Ba<sub>2</sub>Ag [Pnma], (0 1 0) surface plane, 9.5 Å thick film | PET-MAD-S 1.6 (machine-learned potential) | surface formation energy: 0.44 J/m^2
Sc<sub>3</sub>RhAl<sub>3</sub>Si<sub>2</sub> [P-62m], (10-10) surface plane, 22.8 Å thick film | vdW-DF3-opt2 (remark: doubtful: it includes the strain energy of another functional's geometry) | surface formation energy: 1.69 J/m^2
MgLaZn<sub>2</sub>In [I-4m2], (1 0 0) surface plane, 4.4 Å thick film | PBEsol | surface formation energy: 1.08 J/m^2
TiBi<sub>2</sub> [Fddd], (0 1 0) surface plane, 10.1 Å thick film | LDA | surface formation energy: 0.95 J/m^2
Ti<sub>5</sub>Si [R32], (10-10) surface plane, 5.7 Å thick film | HSE06 (remark: doubtful: it includes the strain energy of another functional's geometry) | surface formation energy: 2.27 J/m^2
Sc<sub>5</sub>Pt<sub>4</sub>Ga [P4/mmm], (1 1 0) surface plane, 7.0 Å thick film | r2SCAN | surface formation energy: 1.29 J/m^2
YNiAu [P21/c], (001) surface, 6.8 Å film | r2SCAN+rVV10 | surface formation energy: 1.73 J/m^2
Na2US3(010) [C2/m], 5.9 Å slab | MACE-MPA-0 (machine-learned potential) | surface formation energy: 0.96 J/m^2